DFT results

We ran optB86b-vdW on r²SCAN geometries on a rhodium dopant on a nitrogen site in niobium(III) nitride [P-6m2] (chemical potentials bounded by the elemental phases or spontaneous vacancy formation, competing compounds not considered) (remark: not checked against measurements) and found that its defect formation energy of dissolved Rh, Nb-rich chemical potentials, bulk Rh reference is 6.10 eV and its defect formation energy of dissolved Rh, N-rich chemical potentials, bulk Rh reference is 8.77 eV. When the reaction O-H* + O-Fe(iPr-amd)* → (O)2Fe* + HiPr-amd (later ligand exchange; following O-H* + Fe(iPr-amd)2 → O-Fe(iPr-amd)* + HiPr-amd; the grafted Fe is bonded to one O of the surface; iPr-amd = N,N'-diisopropylacetamidinato) on non-crystalline SiO2 with 4.1 surface OH per nm² (1.45 nm² surface cell) is calculated with transition-state theory on rev-vdW-DF2//r²SCAN+rVV10 (remark: r2SCAN+rVV10 missed its lab check on barriers; a lower path may exist; may be largely strain; one patch of a glass that a learned potential made; the products lie above the transition state), the base-10 logarithm of the barrier-crossing rate constant in s⁻¹ at 100 °C is 9.9, the base-10 logarithm of the barrier-crossing rate constant in s⁻¹ at 200 °C is 10.5, the base-10 logarithm of the barrier-crossing rate constant in s⁻¹ at 300 °C is 10.8 and the base-10 logarithm of the barrier-crossing rate constant in s⁻¹ at 400 °C is 11.1. When Os on Ti's site in rutile TiO2 [P42/mnm] (charge 0, spin 1, about D2h symmetry, nucleus: O with 3 Ti at 1.95 to 1.97 Å, 4.08 Å from the atom with the most spin, mean of 8 alike) is calculated with HSE, the ¹⁷O Fermi contact term is -0.25 MHz, the A_dip(¹⁷O) (A∥ = A_iso + 2A_dip) is -0.28 MHz, the electric quadrupole interaction constant eQV_zz/h of O-17 is 1.71 MHz, the quadrupole asymmetry parameter is 0.87, the spin density integrated over the atom's Voronoi cell is 0.002 electrons and the p-orbital spin population in the atom's PAW sphere is 0.001 electrons. We ran r²SCAN on r²SCAN+rVV10 geometries on a surface Hf atom (bonded to 6 O, and to O of the adsorbate; 0.9 Å below the adsorbate-free surface's top heavy atom; one of 2 alike) beside intact adsorbed CoCp(CO)2 on clean m-HfO2(-111) (at a coverage of 0.76/nm²) and found that its Hf Bader charge (ground state) is 2.65 e. When one NO molecule in non-crystalline TiSi2O6 (at one cell's bottleneck, in a ring of 3 Ti, 3 Si and 6 O atoms, centred 2.16 Å from the nearest atom of the undisturbed glass, closest contact N to O 2.32 Å) is calculated with r²SCAN+rVV10 (remark: not checked against measurements; a learned potential made the glass; the search can miss sites where the gas takes an electron or reacts), the ETS − E_gas for permeation (TS: highest point of the easiest path through the glass, gas: free-gas reference state) is 0.67 eV, the diffusion barrier (highest point on the lowest-barrier path through the glass, relative to the lowest-energy site) is 1.06 eV and the zero-point energy (ZPE) correction to the energy barrier for permeation is 0.06 eV. When 2H-MoSe2 (P63/mmc) with a substitutional W_Mo density of 6.7×10²⁰ cm⁻³ (4.17% of the Mo sublattice) (periodically doped bulk layered solid, neutral dopants, cell held at the pristine r2SCAN+rVV10 size and shape, no spin-orbit interaction) is calculated with HSE06 on r²SCAN+rVV10 geometries (remark: not checked against measurements), the CB group velocity divided by that of the pristine host, corrected for supercell folding and taken at the level one electron per impurity atom would reach is 1.01, the fraction of spectral weight remaining in the unfolded conduction band at the one-electron-per-dopant filling level is 99 %, the W character of the CB (at EF for 1 e⁻ per dopant) is 2.1 % and the host CB weight on the substitution site before doping (at EF for one electron per dopant) is 3.1 %. We ran r²SCAN on an indium dopant on a zinc site complexed with a sodium dopant on a zinc site in wurtzite zinc monoxide [P63mc] (Cs-symmetric defect, net charge 0) and found that its mean Na–O distance (defect Na to 4 O neighbours) is 2.173 Å and its net integrated spin magnetization is 0 Bohr magnetons. We ran ωB97M-V/SMD//B3LYP-D4 on the intermediate of HCl-mediated Zr-N bond scission in ZrF3-NH2 (cluster model of the surface oxide on Zr nitride) in water (3 further explicit waters, etchant at 1 mol/L, its parts already together, a path on which the metal first binds the new group; at this point: with the bond whole and a new group other than water on the metal) and found that its Zr–N(leaving group) Wiberg bond index is 0.35, its intrinsic atomic orbital (IAO) charge on the Zr center is 1.76 e and its intrinsic atomic orbital (IAO) charge of the departing nitrogen is -0.80 e. We ran HSE06 on r²SCAN geometries on hexagonal ZnO (P63mc) with Ti substituting for 6.25% of the Zn atoms (2.6×10²¹ cm⁻³) (neutral-dopant supercell, cell held at the pristine r2SCAN lattice, mirror-only site symmetry, spin-orbit coupling omitted) (remark: not checked against measurements; another form is close in energy, and other methods may prefer it; unreliable, as the coarse k-mesh may polarize the carriers falsely) and found that its total magnetization per dopant atom is 1.19 Bohr magnetons, its on-site magnetic moment of titanium is 0.89 Bohr magnetons and its contribution of Ti's neighbours to the magnetic moment is 0.01 Bohr magnetons. We ran rev-vdW-DF2//r²SCAN+rVV10 on the reaction AlEt3 → AlEt2* + Et* (dissociative adsorption) on bare Si(100)-p(2×2) with buckled dimers (1.18 nm² supercell) (remark: not checked against measurements) and found that its reactant Ead (negative for exothermic adsorption) is -1.40 eV, its final-state energy referenced to the separated reactants is -2.81 eV and its reaction energy from the separated reactants to the product, at the best site found is -3.11 eV. When SiH4 on the Si-terminated CoSi2(111) surface with a precoverage of 4.0 Cp per nm² (surface cell area 1.49 nm²) is calculated with r²SCAN+rVV10//rev-vdW-DF2 (remark: the same calculation in rev-vdW-DF2 missed its lab check on clean surfaces; the layer has a lower arrangement that the search missed), the ΔE_ads (negative for stable adsorption) is -0.27 eV. When INT3 of HF2⁻ attack on the Si-O bond of the Si(OSiH3)F2-OSiH3 cluster model of SiO2 in aqueous solution (2 further explicit waters, etchant at 1 mol/L, associative path; at this point: adduct) is calculated with ωB97M-V/SMD//B3LYP-D4, the Si–O(leaving group) Wiberg bond index is 0.36, the intrinsic atomic orbital (IAO) charge on the Si center is 1.97 e and the intrinsic atomic orbital (IAO) charge of the departing oxygen is -0.84 e. When the aqueous cleavage of the Si-O bond of Si(OH)3-OSn(OH)3 (a cluster model of a silicate of Sn) by water (3 further explicit waters, in pure water, associative path) is calculated with ωB97M-V/SMD//B3LYP-D4 (remark: this method missed its lab check; includes the metal's uptake of water; the metal may hold too few waters; forms with a further bridge, which can be much lower, were left out), the free energy of intermediate 1 (adduct) at 25 °C with respect to the separated reactants is 16.9 kJ/mol, the relative Gibbs energy of TS2 (hydrogen transfer, 25 °C, separated reactants as zero) is 17.6 kJ/mol, the ΔG of the second intermediate vs. separated reactants (adduct, 25 °C) is -0.7 kJ/mol and the relative Gibbs energy of TS3 (Si-O scission, 25 °C, separated reactants = 0) is 8.9 kJ/mol. We ran r²SCAN on an O atom (bonded to 2 Ga and 1 Zn; 3.15 Å from the defect) at an O vacancy with one H 3.5 Å away (charge -1; as H on metal; the missing O was bonded to 1 In and 3 Zn; the metals nearest to the vacant site are In at 1.6 Å, In at 1.8 Å, Zn at 2.0 Å, Zn at 3.6 Å and In at 3.9 Å) in amorphous InGaZnO4 (cooled at 270 K/ps) (remark: such values missed their lab check; a learned potential made the glass; metals trap two of the electrons, and in HSE06 such forms are almost never as stable as charge +1; includes a lasting rearrangement of the glass) and found that its oxygen-17 quadrupolar coupling C_Q is 5.60 MHz and its η (EFG) is 0.63. We ran r²SCAN on r²SCAN+rVV10 geometries on a surface Cu atom (bonded to 9 Cu, and to N of the adsorbate; 0.3 Å above the adsorbate-free surface's top heavy atom; one of 2 alike) beside intact adsorbed Ti(NMe2)4 on clean Cu(111) surface (at a coverage of 0.67/nm²) and found that its Cu Bader charge (ground state) is 0.11 e and its Bader charge on core-ionised Cu, counting the hole's positive charge is 0.61 e. When a Ge vacancy defect near the (001) Ge/Al2O3 interface (interface 1: upper (001) face of Ge next to Al2O3, distance into Ge: 4.7 Å, site coordination: 4 Ge) is calculated with HISS (remark: one site in one model; one charge is only metastable; not converged with the cell's size; the same calculation in HSE06 missed its lab check), the Et − Ev (+1/0), Ge is -0.09 eV. We ran PBEsol on HSE06 geometries on Ca on Sn's site in rutile SnO2 [P42/mnm] (charge 0, spin 1, about C2v symmetry, nucleus: Sn with 6 O at 2.04 to 2.07 Å, 4.73 Å from the atom with the most spin, mean of 4 alike) (remark: the isotropic part lacks core polarization) and found that its ¹¹⁹Sn isotropic hyperfine parameter is 17.2 MHz and its axial component b of the tin-119 hyperfine tensor (A∥ = A_iso + 2b) is -0.11 MHz. When an aluminum dopant on a lanthanum site complexed with a nitrogen dopant on an oxygen site in hexagonal lanthanum sesquioxide [P-3m1] (ground-state configuration in each charge state) is calculated with HSE (remark: the supercell may bias an open shell's anisotropy; not checked against measurements), the CTL (+2/-1) referenced to the valence band edge, cell volume changed hydrostatically by -1.5% is 2.269 eV, the CTL (+2/-1) referenced to the valence band edge, cell volume changed hydrostatically by +1.5% is 2.282 eV, the Fermi level above EV at which the stable charge state changes between +2 and -1, with -2% biaxial strain in the (001) plane is 2.207 eV, the Fermi level above EV at which the stable charge state changes between +2 and -1, with +2% biaxial strain in the (001) plane is 2.241 eV, the CTL (+2/-1) from the valence band edge at -1% strain, [100] uniaxial loading, most favourable orientation is 2.260 eV and the CTL (+2/-1) from the valence band edge at +1% strain, [100] uniaxial loading, most favourable orientation is 2.291 eV. We ran HSE on a silicon dopant on a gallium site complexed with a silicon dopant on a gallium site in zinc-blende gallium monophosphide [F-43m] (ground-state configuration in each charge state) (remark: not checked against measurements) and found that its relaxation volume of the defect with charge 0 is -6.2 Å³, its (dE_f/dε_∥)_min over orientations, (001) biaxial strain, tension positive, q = 0 is 20 meV/%, its biaxial strain coefficient of the defect formation energy ((001) plane, tensile positive), highest value over all orientations, charge state 0 is 77 meV/%, its rate of change of the formation energy with uniaxial-stress tensile strain along [110], q = 0, lowest value over orientations is -17 meV/% and its strain derivative of the defect formation energy for uniaxial stress along [110] (tensile strain positive), charge state 0, maximum over defect orientations is 42 meV/%. We ran DD-PBE0 on HSE06 geometries on a cadmium dopant on a silicon site in 4H-carborundum (4H polytype, charge -1, spin 1/2, on the hexagonal site of Si, about C1 symmetry, nucleus: C with 3 Si at 1.81 to 1.84 Å and 1 Cd at 2.15 Å, 3.5 Å from the atom with the most spin) and found that its isotropic ¹³C hyperfine coupling constant is 13.3 MHz, its ¹³C anisotropic hyperfine parameter b (A∥ = a + 2b) is 16.6 MHz and its spin density integrated over the atom's Voronoi cell is 0.164 electrons. When the gas-phase protolysis ScHBr2 + H2 → ScH2Br + HBr is calculated with ωB97M-V//ωB97X-D3(BJ) (remark: this method missed its lab check on transition metals' reaction enthalpies), the ΔrH(298 K) is 210.4 kJ/mol, the Gibbs free energy of reaction at 100 °C and 1 bar is 201.2 kJ/mol, the Gibbs free energy of reaction at 200 °C and 1 bar is 198.6 kJ/mol, the Gibbs free energy of reaction at 300 °C and 1 bar is 196.0 kJ/mol and the Gibbs free energy of reaction at 400 °C and 1 bar is 193.5 kJ/mol. We ran HSE06 (partly with r²SCAN force constants) + T-matrix on a gold dopant on a germanium site in zinc-blende Ge0.5Si0.5 (ordered host, defect in charge state +1) (remark: not checked against measurements; rough, as its electronic state depends on the k-points; the real, disordered material conducts heat much less well; rough, as an atom is too loosely held to be harmonic; the force constants are rough) and found that its first (lowest) phonon-scattering resonance frequency, from phase shifts, whether sharp or broad is 0.69 THz. When Ni_i in amorphous HfSiO4 (averaged over the lowest-energy site in each cell) is calculated with r²SCAN+rVV10 on r²SCAN geometries (remark: not checked against measurements; a learned potential made the glass), the (2+/+) level relative to the valence band maximum is 2.16 eV, the (+/0) level relative to the valence band maximum is 3.22 eV and the (0/-) level relative to the valence band maximum is 4.17 eV. When one H2 molecule in non-crystalline Sc2O3 (at one cell's bottleneck, in a ring of 3 Sc and 3 O atoms, centred 1.8 Å from the nearest atom of the undisturbed glass, closest contact H to Sc 1.94 Å) is calculated with r²SCAN on r²SCAN+rVV10 geometries (remark: not checked against measurements; a learned potential made the glass; for the intact gas, which may also react with the glass), the ETS − E_gas for permeation (TS: highest point of the easiest path through the glass, gas: free-gas reference state) is 2.03 eV and the diffusion barrier (highest point on the lowest-barrier path through the glass, relative to the lowest-energy site) is 1.80 eV.